DFT results

| Formula | Theory | Remark | Diffusion barrier of the Ta vacancy along [001] [eV] | Diffusion barrier of the Ta vacancy along [12̄0] [eV] | Tantalum self-interstitial migration barrier, [001] direction [eV] | Tantalum self-interstitial migration barrier, [12̄0] direction [eV] |
|---|---|---|---|---|---|---|
| Ta self-diffusion along the Σ5 (210)[001] symmetric tilt grain boundary in bcc Ta | RPBE | the same calculation in r2SCAN missed its lab check | 1.42 | 0.98 | 1.56 | 1.37 |